First-principles data

| compound | system | theory | remark | lowest site solution energy per atom referenced to gaseous O₂ in its triplet state [eV] |
|---|---|---|---|---|
| additional O atom in a-WN | single-cell value, strongest binding site, W neighbor distances 1.99/2.11/2.17/2.18 Å, w/o ZPE | RPBE on rescaled r²SCAN geometries | not checked against measurements; a learned potential made the glass | -1.73 |